r2SCAN+rVV10 gives the reaction [C2F3O2]* + HfCp(NMe2)3 → NMe2* + [C2F3O2]Hf(C5H5)(NMe2)2 (HfCp(NMe2)3 = (cyclopentadienyl)tris(dimethylamido)hafnium) at a full inhibitor layer of CF3COOH (bound by CF3COOH + OH* → C2O2F3* + H2O; 3.4 per nm²), less one molecule per cell, on amorphous SiO2 surface with an OH density of 4.1 nm⁻² (surface cell area 1.45 nm²) (remark: one patch of a glass that a learned potential made; the slab has a lower form) a Hf–O distance between the reacting atoms in the transition state of 2.40 Å, a N–Si distance between the reacting atoms in the transition state of 1.85 Å, a Hf–N distance between the reacting atoms in the transition state of 2.61 Å and an O–Si distance between the reacting atoms in the transition state of 2.40 Å.
r2SCAN+rVV10 predicts that H2 adsorbed on AlN(0001), with NH2 on three in four of the top Al atoms and NH3 on the rest, carrying the product of N-H* + Ru(acac)2(CO)2 → N-Ru(acac)(CO)2* + Hacac (surface cell area 1.00 nm²) (remark: the polar slab has an unscreened field; the precursor's own reaction is doubtful) has a nearest-neighbour distance from the molecule's H to surface N of 2.73 Å and a q_Bader of the adsorbed molecule of -0.01 e.
HSE06-D3(BJ)//r2SCAN+rVV10 predicts that the reaction C4H11O3Si* + H* → C4H10 + H2O3Si* at a full inhibitor layer of butyltrihydroxysilane (bound by Si(nBu)(OH)3 + OH* → SiC4H11O3* + H2O; 4.2 per nm²) on amorphous HfO2 with 6.7 OH per nm² (1.19 nm² cell) (remark: r2SCAN+rVV10 missed its lab check on layers' densities and losses; a higher saddle may lie on the way; one patch of a glass that a learned potential made; other bonds change too) has a reaction barrier of 3.12 eV.
transition-state theory on optB88-vdW//r2SCAN+rVV10 gives the reaction Si(OH)(OtBu)3 → Si(OtBu)3* + OH* (Si(OH)(OtBu)3 = tris(tert-butoxy)(hydroxy)silane) at a full inhibitor layer of (dimethylamino)trimethylsilane (bound by SiMe3(NMe2) → SiC5H14N* + ½ H2; 2.0 per nm²), less one molecule per cell, on pristine W(110) (lateral cell area 1.48 nm², under 10 Pa of gas) (remark: not checked against measurements; with estimated vibrations) an Arrhenius activation energy of the reaction from the adsorbed state at 250 °C of 1.48 eV, a log10 of the rate constant from the adsorbed state in s⁻¹ at 250 °C of -2.8, a log10 of the reverse rate constant in s⁻¹ at 250 °C of 2.5 and a log10 of the forward turnover frequency in s⁻¹ at 250 °C, neglecting the reverse reaction of -3.4.
transition-state theory on optB88-vdW//r2SCAN+rVV10 gives the reaction ZnEt2 → ZnEt* + Et* (ZnEt2 = diethylzinc) at a full inhibitor layer of butanethiol (bound by BuSH → C4H9S* + ½ H2; 5.9 per nm²) on pristine Mo(110) (lateral cell area 1.54 nm², under 10 Pa of gas) (remark: not checked against measurements; from a constrained structure, not a true saddle; the inhibitors move aside, over an unknown barrier; the top may be a constrained point on the way into the layer; with estimated vibrations) an Arrhenius activation energy of the reaction from the adsorbed state at 250 °C of 2.14 eV, a log10 of the rate constant from the adsorbed state in s⁻¹ at 250 °C of -8.3, a log10 of the reverse rate constant in s⁻¹ at 250 °C of 3.8 and a log10 of the forward turnover frequency in s⁻¹ at 250 °C, neglecting the reverse reaction of -17.0.
optB88-vdW//r2SCAN+rVV10 gives the reaction Ru(tmm)(CO)3 → Ru(tmm)(CO)2* + CO* (Ru(tmm)(CO)3 = tricarbonyl(trimethylenemethane)ruthenium) at a full inhibitor layer of isopropanol (bound by iPrOH → C3H7O* + ½ H2; 5.0 per nm²), less one molecule per cell, on bare TiN(100) (1.78 nm² cell) (remark: not checked against measurements; from a constrained structure, not a true saddle; the top may be a constrained point on the way into the layer) a transition-state energy relative to the separated reactants of 0.69 eV and a transition-state energy difference between the inhibited and uninhibited surfaces (inhibited − uninhibited, each at its best site) of 1.26 eV.
rev-vdW-DF2//r2SCAN+rVV10 gives WOCl4 adsorbed on a full inhibitor layer of (dimethylamino)trimethylsilane (bound by SiMe3(NMe2) + H* → SiC3H9* + C2H7N; 2.7 per nm²) on amorphous Al2O3 surface with an OH density of 7.2 nm⁻² (surface cell area 1.11 nm²) (remark: not checked against measurements; one patch of a glass that a learned potential made; the slab has a lower form) a molecular E_ads, negative for exothermic adsorption of -0.57 eV.
transition-state theory on optB88-vdW//r2SCAN+rVV10 gives dichlorodimethylsilane adsorbed on bare Cu(111) (0.88 nm² cell) (remark: not checked against measurements) an Arrhenius desorption activation energy of the intact molecule at 250 °C of 0.42 eV, a log10[k_des,mol (s⁻¹)] at 150 °C of 10.9, a log10[k_des,mol (s⁻¹)] at 250 °C of 11.9, a log10[k_des,mol (s⁻¹)] at 350 °C of 12.5 and a log10[k_des,mol (s⁻¹)] at 450 °C of 12.9.
HSE06-D3(BJ)//r2SCAN+rVV10 gives the reaction Ru(chd)(CO)2* + H2 → Ru(chd)(CO)2(H2) (which leaves the surface) on β-Si3N4(0001) with 6.0 OH and 6.0 NH per nm², carrying the product of Ru(chd)(CO)3 → Ru(chd)(CO)2* + CO (surface cell area 1.50 nm²) (remark: not checked against measurements; the reference surface relaxed to a lower form; the slab has a lower form) an activation energy from the adsorbed state of 0.42 eV, a transition-state energy relative to the separated reactants of 0.33 eV, a reaction energy to the adsorbed products, relative to the separated reactants of -0.33 eV, a reaction energy between isolated reactants and isolated products of 0.25 eV and a desorption energy E_des of the gas-phase product of 0.59 eV.
r2SCAN+rVV10 gives an inhibitor layer of butanethiol (bound by BuSH → C4H9S* + ½ H2) on Ru(0001) surface covered by a quarter monolayer of oxygen on hcp sites in a (2×2) pattern (surface cell area 1.76 nm²) (remark: this method missed its lab check on layers' densities and losses) a reaction energy per added molecule from 0 to 0.6 per nm² of -2.21 eV.
optB88-vdW//r2SCAN+rVV10 gives the reaction MoO2Cl2 → MoO2Cl* + Cl* (opening one of the surface's Si-Ge bonds) on Si0.5Ge0.5(100) with OH on each dimer's Si and H on its Ge, on alternate sides of the row (surface cell area 1.22 nm²) (remark: r2SCAN+rVV10 missed its lab check on barriers; a lower, reacted state exists; its electronic state is in doubt; one random arrangement of the alloy; other bonds change too) an activation energy from the adsorbed state of 0.70 eV.
transition-state theory on rev-vdW-DF2//r2SCAN+rVV10 gives the reaction O-[C6H11]* + HfCl4 → O-HfCl3* + [C6H11]Cl at a full inhibitor layer of 3-hexyne (bound by hexyne + H* → C6H11*; 2.7 per nm²) on amorphous WO3 slab with a surface OH density of 4.1 per nm², modeling the native oxide on tungsten (lateral cell area 1.46 nm², under 10 Pa of gas) (remark: not checked against measurements; from a constrained structure, not a true saddle; one patch of a glass that a learned potential made; with estimated vibrations) a log10 of the rate constant from the adsorbed state in s⁻¹ at 250 °C of -5.3.
transition-state theory on rev-vdW-DF2//r2SCAN+rVV10 predicts that the reaction Hf(MeCp)2Me2 → Hf(MeCp)2Me* + Me* (Hf(MeCp)2Me2 = dimethylbis(methylcyclopentadienyl)hafnium) on amorphous MoO3 with 4.1 OH per nm² (a model of molybdenum's native oxide) (1.46 nm² cell, gas at 10 Pa) (remark: this method missed its lab check on sticking probabilities; an upper limit; from a constrained structure, not a true saddle; one patch of a glass that a learned potential made; the product can fall back, so it assumes a further step that takes 1 s; with estimated vibrations) has a log10 of the site-normalized net reaction rate in s⁻¹ at 150 °C, with competing channels neglected of -3.5, a log10 of the site-normalized net reaction rate in s⁻¹ at 250 °C, with competing channels neglected of -3.2, a log10 of the site-normalized net reaction rate in s⁻¹ at 350 °C, with competing channels neglected of -3.1 and a log10 of the site-normalized net reaction rate in s⁻¹ at 450 °C, with competing channels neglected of -4.3.
r2SCAN+rVV10 predicts that the reaction [C5H5N]* + Ru(tmm)(CO)3 → [C5H5N]Ru(tmm)(CO)2* + CO (Ru(tmm)(CO)3 = tricarbonyl(trimethylenemethane)ruthenium) at a full inhibitor layer of pyridine (bound by pyridine → pyridine*; 1.9 per nm²), less one molecule per cell, on disordered RuO2 layer on Ru(0001), with 3.8 OH per nm² (a model of ruthenium's native oxide) (1.57 nm² cell) (remark: not checked against measurements; a product has no bond to the surface, and might desorb; one patch of a glass that a learned potential made; other bonds change too) has a reaction energy to the adsorbed products, relative to the separated reactants of 0.16 eV and a reaction energy between isolated reactants and isolated products of 1.30 eV.
r2SCAN+rVV10 gives the reaction [C4H9O3P]H* + HfCl4 → [C4H9O3P]HfCl3* + HCl at a full inhibitor layer of butylphosphonic acid (bound by BuPO3H2 → PC4H10O3* + H*; 2.8 per nm²) on wurtzite-type CoO(0001) surface with a bridging OH coverage of 5.7 nm⁻² (model of the native oxide of Co) (surface cell area 1.40 nm²) a Bader atomic charge of the H atom taking part in the reaction, at the transition state of 0.51 e, a Bader atomic charge of the Hf atom taking part in the reaction, at the transition state of 2.59 e and a Bader atomic charge of the Cl atom taking part in the reaction, at the transition state of -0.60 e.